At the HSE06 level, Ni on Si's site in diamond cubic Si (Fd-3m) (charge -1, spin 1/2, about Cs symmetry, nucleus: Si with 1 Ni at 2.24 Å and 3 Si at 2.30 to 2.38 Å, 2.24 Å from the atom with the most spin) (remark: not the lowest state that a search found; the ground state is unsure) shows a net spin on the atom (in its Voronoi cell) of 0.005 electrons, a net s spin on the atom (in its PAW sphere) of -0.002 electrons, a net p spin on the atom (in its PAW sphere) of -0.005 electrons and a net d spin on the atom (in its PAW sphere) of 0.003 electrons.